Computed values

| Formula | Symmetry | Method | Debye mean of the sound speeds [km/s] | Highest sound speed in any direction [km/s] | Lowest sound speed in any direction [km/s] | Acoustic impedance of a polycrystal [MRayl] | Least lattice thermal conductivity at 300 K by Cahill's model [W/(m K)] |
|---|---|---|---|---|---|---|---|
| tetragonal BaPbW2O8 | I-4 | r2SCAN | 1.87 | 4.21 | 0.88 | 26.5 | 0.58 |